DFT results

Crystal	Space group	System	Method	Remark	Result
RhSi	Pnma, No. 62	vacancy-mediated Pd diffusion, at a Rh lattice site with a paired Rh vacancy, cell axes ordered b < a < c	r²SCAN	not checked against measurements; an upper bound; activation energies built on it missed their lab check	migration energy along [010] 3.03 eV; upper bound on Em for in-plane migration in (001) 3.08 eV; upper limit on the migration energy for diffusion in all three dimensions 3.59 eV; highest transition-state energy among the impurity hops, referenced to the ground-state impurity–vacancy complex 2.58 eV
baddeleyite (ZrO2)	-	Ga-Al pair (Ga_Zr–Al_Zr), charge -1, spin 1/2, about C1 symmetry, nucleus: Zr with 7 O at 2.05 to 2.28 Å, 3.44 Å from the atom with the most spin	PBEsol on HSE06 geometries	this charge is never the stable one; the isotropic part lacks core polarization	Zr-91 spin-dipolar hyperfine constant A_dip (A∥ = A_iso + 2A_dip) -0.33 MHz
MoOCl3(ads) → MoCl3(ads) + O(ads) on Mo(110) at a C2H5 precoverage of 3.6 nm⁻²	-	lateral cell area: 1.12 nm²	RPBE//rev-vdW-DF2	it may split as it lands; the layer rearranges into a higher form than its reference, and a lower one may exist; only an estimate, as no saddle converged	activation energy from the adsorbed reactant 0.43 eV
beta-Ga2O3	-	In-Fe pair (In_Ga–Fe_Ga), charge +1, spin 2, on the Ga site with 6 O at a mean 2.00 Å and the Ga site with 6 O at a mean 2.00 Å, about C1 symmetry, nucleus: O with 2 Ga at 1.84 Å and 1 Fe at 1.97 Å, 1.97 Å from the atom with the most spin	HSE	the ground state is unsure	oxygen-17 hyperfine interaction tensor eigenvalue closest to zero -19.0 MHz; ¹⁷O principal hyperfine coupling constant (middle by magnitude) -23.4 MHz; ¹⁷O A-tensor eigenvalue of largest magnitude -30.4 MHz; core contribution to the ¹⁷O Fermi contact term 4.51 MHz
a-In-Zn-O (cation ratio In:Zn = 2:1)	-	O atom (bonded to 3 In and 1 Zn; 3.14 Å from the defect) at two interstitial H from a split H2 (charge 0; as one H on metal and a hydroxyl; the metals nearest to either H are Zn at 1.6 Å, Zn at 2.4 Å, In at 2.5 Å, Zn at 2.6 Å and In at 2.7 Å)	HSE06 on r2SCAN geometries	such values missed their lab check; a learned potential made the glass	¹⁷O C_Q 0.75 MHz
Ru(0001)/β-Si3N4(0001) CSL heterointerface containing Nb	-	one solute per 1.58 nm² of interface, lattice-matched at 25:3 surface cells with a 30° twist, mismatch strain of 2.6% and 2.6% taken up by Si3N4	GGA-PBEsol	the same calculation in r2SCAN missed its lab check; an idealized interface, with no sites tried inside the Si3N4; the fracture surfaces are metastable	change in Griffith work of interfacial separation per solute atom (Rice-Wang, negative if embrittling), solute on the ruthenium fracture surface 0.54 eV
Ru(0001), with a quarter layer of O in hcp hollows (2×2)	-	C atom (bonded to O and 2 C; one of 2 alike) of intact adsorbed 2,2,6,6-tetramethyl-3,5-heptanedione (enol), coverage 0.57 per nm²	r2SCAN+rVV10	-	carbon–oxygen bond length 1.27 Å; shortest C–C bond 1.42 Å; largest bond length d(C–C) 1.52 Å; height above the topmost non-hydrogen atom of the adsorbate-free surface 2.3 Å
the intermediate in the aqueous cleavage of the Ga-N bond of Ga(NH2)2(NH3)-NHGa(NH2)2(NH3) (a cluster model of GaN) by H2O2 (keeping its O-O bond)	-	3 further explicit waters, etchant at 1 mol/L, a path on which the metal first binds the new group; at this point: with the bond whole and a new group other than water on the metal	B3LYP-D4/C-PCM	-	Ga–N distance to the leaving group 2.062 Å
a-HfO2 (6.7 OH/nm²)	-	C atom (in CH4AlO; bonded to 3 H and Al) of the adsorbed product of the step O-AlMe2* + H2O → O-AlMe(OH)* + CH4 (earlier: AlMe3 monomer binds at O-H and loses Me as CH4), adsorption density 0.84 nm⁻²	PBEsol ΔSCF on r2SCAN+rVV10 geometries	its lab check passed, but had no case like this; one small patch, and a learned potential made the glass; the product may have lower forms	BE(C 1s) relative to E_vac of the surface prior to adsorption (single-line experimental calibration) 288.22 eV
Pd2Al3	P-3m1, No. 164	free-standing (11-20) nanofilm (thickness 0.42 nm), thickness of 2 atomic planes	RPBE on rescaled r2SCAN geometries	not checked against measurements	energy per atom relative to the bulk crystal at 0 K 0.565 eV per atom; (E − E_bulk)/A at 0 K (A the nominal surface area) 1.17 J/m2
non-polar orthorhombic (Pbcn) HfO2 with Ca on 3.12% of the cation sites and Ta on 6.25% of the cation sites	-	stress-free, one quasi-random Hf29Ta2CaO64 cell	r2SCAN+rVV10	not checked against measurements	smallest of the three pseudocubic lattice parameters 4.899 Å; intermediate pseudo-cubic cell parameter 5.206 Å; longest pseudocubic axis 5.721 Å
2H-MoS2	P63/mmc	Re on Mo's site next to Se on S's site, 2H polytype, at the measured lattice, charge +1, atom: Se with 1 Re at 2.50 Å, 2 Mo at 2.52 Å and 7 S at 3.16 to 3.22 Å, part of the defect	r²SCAN	-	ground-state Bader charge of Se -0.32 e
fluorinated anatase TiO2(101), with 5.2 terminal F and 5.2 bridging F per nm², after replacing 5.2 O per nm² by 2 F each	-	1.16 nm² cell	r2SCAN+rVV10	a rebuilt layer, which a real surface needn't reach	valence band maximum of the slab's upper half relative to vacuum -9.54 eV; local LUMO energy in the slab's upper half (vacuum level as zero) -6.68 eV
the gas-phase protolysis Sb(N(CH3)2)3 + HCl → Sb(N(CH3)2)2Cl + HN(CH3)2	-	-	r2SCAN-D4//ωB97X-D3(BJ)	-	enthalpy change from reactants to products at 298 K -86.0 kJ mol⁻¹
W2N	I4_1/amd, No. 141	free-standing [110] NW (diameter 0.48 nm), 9 atoms per unit cell, composition W6N3	PBEsol on rescaled r2SCAN geometries	partly reconstructed from the ideal cut; functionals differ widely on its moments	largest local magnetic moment on any atom 0.00 μ_B
atomic Ir adsorbed on Si-terminated IrSi(011) (axes b < a < c) precovered with 10.2 P per nm²	-	1.57 nm² cell	rev-vdW-DF2	this method missed its lab check on clean surfaces; the surface itself rearranges; the layer rearranges into a higher form than its reference, and a lower one may exist; an adsorbed state may be short-lived	formation energy referenced to solid Ir 0.40 eV; change in E_ads with respect to the pristine surface (positive = less strongly bound) -0.80 eV